DFT results

Calculations on NbZrC2 [No. 123] with DFT-PBEsol yield a mean density of states in a window of roughly ±0.2 eV centred on EF of 0.318 states/eV per atom, an average vF of 6.604 10⁵ m/s, a G_VRH of 202.6 GPa, a VRH-averaged elastic modulus E of 489.0 GPa, a C11 of 528.6 GPa and a C12 of 187.7 GPa. Experimentally, Zr0.5Nb0.5C (alloy, Fm-3m) has a Young's modulus of 451 GPa (before irradiation).

Calculations on PtGe2Se3 [No. 71] with DFT-PBEsol yield a V/N of 19.7 Å^3/atom.

With DFT-PBEsol, we obtain for Li3Fe3Se4 [No. 8] a d_min(Fe–first shell) of 2.365 Å and a longest Fe–X distance (X = first-shell neighbor) of 2.421 Å.

With DFT-PBEsol, we obtain for ordered TiAl0.5Ga0.5O3 [No. 146] (+3% isotropic strain within the (0001) plane) a magnetic moment of 0.20 μB per atom.

Calculations on CdPbS2 [No. 166] (in the unit cell of PbHgS2) with DFT-PBEsol yield a mean nearest-neighbour (NN) spacing of 2.794 Å and an average Cd-site bond length (6 nearest neighbors) of 2.745 Å.

Calculations on Y3Sc4N7 [R-3m] (R-3m order with 29% unlike pairs) with SCAN (remark: doubtful: it includes the strain energy of another functional's geometry) yield an E_f of -2.09 eV per atom.

With DFT-PBEsol, we obtain for GeSb2Te4 [No. 166] (+1.2% isotropic strain within the (0001) plane) (remark: doubtful) a mean density of states in a window of roughly ±0.2 eV centred on EF of 0.356 states/eV per atom.

Calculations on Sn2CGe [No. 31] with PET-OMAD-S (machine-learned potential) yield an E_f of 0.53 eV per atom.